Simulation summary

With r²SCAN, we obtain for CaNi4AsP2 in P4/mmm, tetragonal a Ca 3d projected DOS at the Fermi level (states/eV per Ca atom) of 0.28, a Ni 3d projected DOS at the Fermi level (states/eV per Ni atom) of 0.71, an As 4s projected DOS at the Fermi level (states/eV per As atom) of 0.030, an As 4p projected DOS at the Fermi level (states/eV per As atom) of 0.46 and a P 3p projected DOS at the Fermi level (states/eV per P atom) of 0.29.
With r²SCAN, we obtain for Y4Co3 in P-3, trigonal an Y 4d projected DOS at the Fermi level (states/eV per Y atom) of 0.45 and a Co 3d projected DOS at the Fermi level (states/eV per Co atom) of 0.31.
Calculations on La8PtIn2 in C2/m, monoclinic with r²SCAN yield a La 5d projected DOS at the Fermi level (states/eV per La atom) of 0.89, a La 4f projected DOS at the Fermi level (states/eV per La atom) of 0.11, a Pt 5d projected DOS at the Fermi level (states/eV per Pt atom) of 0.20, an In 5s projected DOS at the Fermi level (states/eV per In atom) of 0.017 and an In 5p projected DOS at the Fermi level (states/eV per In atom) of 0.21.
With r²SCAN, we obtain for Y10Ge3Si3 in P-62m an Y 4d projected DOS at the Fermi level (states/eV per Y atom) of 0.71, a Ge 4s projected DOS at the Fermi level (states/eV per Ge atom) of 0.006, a Ge 4p projected DOS at the Fermi level (states/eV per Ge atom) of 0.070 and a Si 3p projected DOS at the Fermi level (states/eV per Si atom) of 0.071.
Calculations on CaRh2Ga2 in P4/nmm, tetragonal with r²SCAN yield a Ca 3d projected DOS at the Fermi level (states/eV per Ca atom) of 0.16, a Rh 4d projected DOS at the Fermi level (states/eV per Rh atom) of 0.32, a Ga 4s projected DOS at the Fermi level (states/eV per Ga atom) of 0.051 and a Ga 4p projected DOS at the Fermi level (states/eV per Ga atom) of 0.30.
Calculations on Nd2CdGe2 in P4/mbm with r²SCAN yield a Nd 5d projected DOS at the Fermi level (states/eV per Nd atom) of 0.59, a Cd 4d projected DOS at the Fermi level (states/eV per Cd atom) of 0.011, a Ge 4s projected DOS at the Fermi level (states/eV per Ge atom) of 0.003 and a Ge 4p projected DOS at the Fermi level (states/eV per Ge atom) of 0.17.
Calculations on ZrPd5Zn4 in P4/mmm, tetragonal with r²SCAN yield a Zr 4d projected DOS at the Fermi level (states/eV per Zr atom) of 0.97, a Pd 4d projected DOS at the Fermi level (states/eV per Pd atom) of 0.20 and a Zn 3d projected DOS at the Fermi level (states/eV per Zn atom) of 0.006.
Calculations on CaPdNpSe3 in P21/m, monoclinic with r²SCAN yield a Ca 3d projected DOS at the Fermi level (states/eV per Ca atom) of 0.026, a Pd 4d projected DOS at the Fermi level (states/eV per Pd atom) of 0.23, a Np 6d projected DOS at the Fermi level (states/eV per Np atom) of 0.040, a Np 5f projected DOS at the Fermi level (states/eV per Np atom) of 0.75 and a Se 4p projected DOS at the Fermi level (states/eV per Se atom) of 0.11.
Calculations on hcp Dy in P63/mmc with r²SCAN yield a Dy 5d projected DOS at the Fermi level (states/eV per Dy atom) of 0.78.
With r²SCAN, we obtain for CaTi2Pd9 in P4/mmm, tetragonal a Ca 3d projected DOS at the Fermi level (states/eV per Ca atom) of 0.22, a Ti 3d projected DOS at the Fermi level (states/eV per Ti atom) of 0.66 and a Pd 4d projected DOS at the Fermi level (states/eV per Pd atom) of 0.29.
With r²SCAN, we obtain for MoCrGa in I4mm, tetragonal a Mo 4d projected DOS at the Fermi level (states/eV per Mo atom) of 0.32, a Cr 3d projected DOS at the Fermi level (states/eV per Cr atom) of 0.48, a Ga 4s projected DOS at the Fermi level (states/eV per Ga atom) of 0.007 and a Ga 4p projected DOS at the Fermi level (states/eV per Ga atom) of 0.038.
With r2SCAN+rVV10, we obtain for BaAgS5 in C2/c, monoclinic an Ag 4d projected DOS at the Fermi level (states/eV per Ag atom) of 0.057, a Ba 5d projected DOS at the Fermi level (states/eV per Ba atom) of 0.027 and a S 3p projected DOS at the Fermi level (states/eV per S atom) of 0.18.
With r²SCAN, we obtain for YFe in Pnma an Y 4d projected DOS at the Fermi level (states/eV per Y atom) of 0.57 and a Fe 3d projected DOS at the Fermi level (states/eV per Fe atom) of 0.73.
Calculations on ScZr2TiCo2 in Ibam, orthorhombic with r²SCAN yield a Sc 3d projected DOS at the Fermi level (states/eV per Sc atom) of 0.57, a Zr 4d projected DOS at the Fermi level (states/eV per Zr atom) of 0.96, a Ti 3d projected DOS at the Fermi level (states/eV per Ti atom) of 0.76 and a Co 3d projected DOS at the Fermi level (states/eV per Co atom) of 0.58.
With r²SCAN, we obtain for Nb2Fe3Rh in P63/mmc, hexagonal a Nb 4d projected DOS at the Fermi level (states/eV per Nb atom) of 1.42, a Fe 3d projected DOS at the Fermi level (states/eV per Fe atom) of 0.63 and a Rh 4d projected DOS at the Fermi level (states/eV per Rh atom) of 0.71.
Calculations on ZrTi3Zn in P-1 with r²SCAN yield a Zr 4d projected DOS at the Fermi level (states/eV per Zr atom) of 1.13, a Ti 3d projected DOS at the Fermi level (states/eV per Ti atom) of 1.11 and a Zn 3d projected DOS at the Fermi level (states/eV per Zn atom) of 0.024.